{"compound": "F hopping along the Cu/TiN coincidence interface (Cu(111) ∥ TiN(111), N-terminated)", "system": "coincidence-site match of 4:3 surface cells, θ = 30°, TiN strain -2.4%, -2.4%", "method": "RPBE", "remark": "the same calculation in r2SCAN missed its lab check; an idealized interface", "F–V pair migration energy along [-101] (Cu sites) [eV]": 0.57, "F–V pair migration energy along [1-21] (Cu sites) [eV]": 0.57}